First-principles data

According to DFT-HSE06, FeSnWO6 (C2/c) has a calculated VBM–CBM gap of 1.87 eV.
According to DFT-HSE06, Zn3Al2Te6 (R3) has a calculated VBM–CBM gap of 2.53 eV.